Simulation summary

We ran LDA on the (111) face of cubic Ti6In2O (Fm-3m) (19.1 Å thick layer) and found that its calculated band gap is 0.00 eV.

We ran HSE on the (100) face of tetragonal YPd3Au4 (I4/mmm) (4.1 Å thick layer) (remark: doubtful) and found that its density of states within about 0.2 eV of the Fermi level is 0.336 states/eV per atom.

When a thin film exposing the (110) face of IrCo2Al (~7 Å thick, outermost Al replaced by Cu) is calculated with r²SCAN, the magnetic moment is 1.10 μB/atom.

We ran HISS on orthorhombic GdRhSi (Pnma) and found that its density of states within about 0.4 eV of the Fermi level is 0.326 states/eV per atom, its spin polarisation near the Fermi level is 7.87 % and its largest spin moment on one atom is 7.139 μB.

When bismuth substituting for lead (next to 6 Te) in monoclinic Pb3Sn3SeTe5 (P2/m) (1 out of 6) is calculated with r²SCAN, the substitution energy is 1.26 eV.

When a neutral vacancy on the titanium sublattice (13-fold site) in trigonal Ti6PdSb2 (P31m) (27-site supercell) is calculated with GGA-PBEsol, the density of states within about 0.4 eV of the Fermi level is 1.043 states/eV per atom.

We ran MACE-MPA-0 (machine-learned potential) on the (010) face of orthorhombic NbW2Mo (Immm) (4.5 Å thick layer) and found that its surface energy is 2.73 J/m2.

We ran GGA-PBEsol on a 2D form of rhombohedral HfSeH2 (R-3m) (layer count 1) and found that its hole mass (harmonic mean over directions) is 0.549 m_e.